First-principles data

crystal	symmetry	method	enthalpy of formation [eV/atom]
PmTiO3Cl	C2/m	HSE06	-3.23